Computed values

According to AM05, a (010)-oriented TiVO₄ surface (Cmmm) (13.0 Å film) (remark: doubtful: it includes the strain energy of another functional's geometry) has a surface energy of 0.39 J/m2.
According to DFT (PBEsol), a (100)-oriented RuCoSi₂ surface (P2₁) (9.1 Å film) has a surface energy of 2.69 J/m2.
At the PET-OMat-S (machine-learned potential) level, the (0001) surface of K3P (P63/mmc) (9.7 Å film) shows a surface energy of 0.19 J/m2.
At the MACE-MPA-0 (machine-learned potential) level, a (112̄0)-oriented Mg₂PCl surface (P6̄m2) (13.4 Å film) shows a surface energy of 0.25 J/m2.
According to SevenNet-l3i5 (machine-learned potential), a (112̄0)-oriented Co₂NiSi₆ surface (P3̄m1) (7.5 Å film) has a surface energy of 1.49 J/m2.
At the DFT (PBEsol) level, a (110)-oriented Heusler Co₂MnSi surface (Fm3̄m) (7.9 Å film) shows a surface energy of 2.49 J/m2.
At the DFT (PBE) level, the (100) surface of ZrTiO4 (C2/m) (15.4 Å film) shows a surface energy of 1.05 J/m2.
At the SevenNet-l3i5 (machine-learned potential) level, a (100)-oriented NiCu₅ surface (C2/m) (18.4 Å film) shows a surface energy of 1.24 J/m2.
According to DFT (PBEsol), a (110)-oriented rocksalt PbS surface (8.5 Å film) has a surface energy of 0.40 J/m2.
According to DFT (PBEsol), a (001)-oriented BaLa₂HfO₆ surface (P2₁/c) (8.7 Å film) has a surface energy of 1.04 J/m2.
At the DFT (PBE) level, a (110)-oriented AgTaS₃ surface (Cmcm) (13.2 Å film) shows a surface energy of 0.75 J/m2.
According to DFT (PBE), a (010)-oriented ordered Sn₀.₅Ge₀.₅S surface (Cm) (7.9 Å film) has a surface energy of 0.10 J/m2.
According to r2SCAN meta-GGA, a (010)-oriented Au₂AgSn surface (Cmcm) (10.2 Å film) (remark: doubtful: it includes the strain energy of another functional's geometry) has a surface energy of 0.44 J/m2.
At the DFT-LDA level, a (100)-oriented BiYO₂Te surface (I4mm) (5.8 Å film) shows a surface energy of 1.17 J/m2.
At the DFT (PBE) level, a (010)-oriented VW surface (Cmmm) (4.4 Å film) (remark: doubtful: it includes the strain energy of another functional's geometry) shows a surface energy of 2.95 J/m2.
At the DFT (PBEsol) level, a (010)-oriented Rb₂Pd₃Se₄ surface (Fddd) (11.1 Å film) shows a surface energy of 0.77 J/m2.
According to WC, a (100)-oriented PdZnAl₄ surface (I422) (12.4 Å film) (remark: doubtful: it includes the strain energy of another functional's geometry) has a surface energy of 1.35 J/m2.
According to vdW-DF-cx, the (110) surface of BSb (F-43m) (9.2 Å film) (remark: doubtful: it includes the strain energy of another functional's geometry) has a surface energy of 1.46 J/m2.
At the BLYP level, a (100)-oriented BaCoFeAs₂ surface (I4̄m2) (5.8 Å film) (remark: doubtful: it includes the strain energy of another functional's geometry) shows a surface energy of 1.00 J/m2.
At the MEAM (force field) level, the (110) surface of Mo (Im-3m) (13.4 Å film) shows a surface energy of 2.84 J/m2. Measurements on Mo (Im-3m) find a mean surface energy of 1.96 J/m² (at melting point).
At the DFT (PBEsol) level, a (110)-oriented ordered InP₀.₅As₀.₅ surface (I4̄2d) (4.3 Å film) (remark: doubtful: it includes the strain energy of another functional's geometry) shows a surface energy of 0.49 J/m2.
According to DFT (PBEsol), a (001)-oriented NiH surface (Fm3̄m) (9.3 Å film) (remark: doubtful: it includes the strain energy of another functional's geometry) has a surface energy of 1.64 J/m2.
At the PW91 level, a (010)-oriented PtPdGeSi surface (Pmc2₁) (12.2 Å film) (remark: doubtful: it includes the strain energy of another functional's geometry) shows a surface energy of 1.38 J/m2.
At the r2SCAN meta-GGA level, a (112̄0)-oriented ordered Ta₀.₅Nb₀.₅C surface (P6̄m2) (9.1 Å film) (remark: doubtful: it includes the strain energy of another functional's geometry) shows a surface energy of 2.59 J/m2.
According to PW91, a (112̄0)-oriented CoCu surface (P6̄m2) (4.9 Å film) has a surface energy of 2.31 J/m2.
According to DFT-LDA, a (001)-oriented W₂MoSi₆ surface (C222) (19.8 Å film) (remark: doubtful: it includes the strain energy of another functional's geometry) has a surface energy of 2.30 J/m2.
According to r2SCAN meta-GGA, a (001)-oriented TiMoSi₄ surface (P2/c) (5.9 Å film) (remark: doubtful: it includes the strain energy of another functional's geometry) has a surface energy of 1.93 J/m2.
At the DFT-LDA level, a (0001)-oriented hexagonal close-packed Rh surface (15.2 Å film) (remark: doubtful: it includes the strain energy of another functional's geometry) shows a surface energy of 2.56 J/m2.
At the DFT (PBE) level, a (112̄0)-oriented Ge₄SiC₃ surface (P3m1) (5.0 Å film) shows a surface energy of 0.77 J/m2.
At the DFT-LDA level, a (100)-oriented ordered InP₀.₈As₀.₂ surface (I4̄m2) (8.5 Å film) (remark: doubtful: it includes the strain energy of another functional's geometry) shows a surface energy of 0.73 J/m2.
At the DFT (PBE) level, a (110)-oriented rocksalt AgCl surface (Fm3̄m) (21.2 Å film) (remark: doubtful: it includes the strain energy of another functional's geometry) shows a surface energy of 0.23 J/m2.
According to WC, a (111)-oriented beta-Co surface (10.0 Å film) (remark: doubtful: it includes the strain energy of another functional's geometry) has a surface energy of 3.13 J/m2. Experiment gives Co (Fm-3m) a mean surface energy of 1.95 J/m² (solid-vapour, near melting point).